Calculated properties

formula & functional & remark & result \\
\hline
V(110) on KCl(110) & r2SCAN+rVV10 & - & interfacial distance 1.97 Å \\
tetragonal BaTiO₃(110)/PrCuS₂(110) junction & r2SCAN+rVV10 & - & ideal work of separation (W$_{sep}$) 1.02 J/m^2; smallest cross-interface atomic separation 2.07 Å; interface dipole potential step ΔV -0.90 eV \\
tetragonal Si$_{3}$Ge(112) [diamond structure (110)] with an orthorhombic LaRh(010) overlayer & r2SCAN+rVV10 & this method failed a lab check: work of separation & ideal work of separation (W$_{sep}$) 2.03 J/m^2 \\
cubic FeCo(110) with a Cu3Au-type PaIr$_{3}$(110) overlayer & r2SCAN+rVV10 & - & ideal work of separation (W$_{sep}$) 5.23 J/m^2; smallest cross-interface atomic separation 2.48 Å; Φ(PaIr$_{3}$) − Φ(FeCo) -0.49 eV \\
Pnnm InS(100) on Pnma GdScO3(100) & r2SCAN+rVV10 with HSE06 band edges & 4f levels left out & hole barrier from InS into GdScO$_{3}$ 0.98 eV; electron barrier from GdScO$_{3}$ into InS -3.42 eV \\
cubic Li$_{2}$Se(111) with a hexagonal TaSi$_{2}$(0001) overlayer & r2SCAN+rVV10 & - & smallest cross-interface atomic separation 2.52 Å; interface dipole potential step ΔV 1.83 eV \\
hexagonal LaSeF(0001) with a cubic TiRu(111) overlayer & r2SCAN+rVV10 & this method failed a lab check: work of separation & ideal work of separation (W$_{sep}$) 2.03 J/m^2 \\
film of zinc-blende ZnTe(110) on cubic InAs(110) & r2SCAN+rVV10 & this method missed its lab check & electron barrier from InAs into ZnTe 1.55 eV \\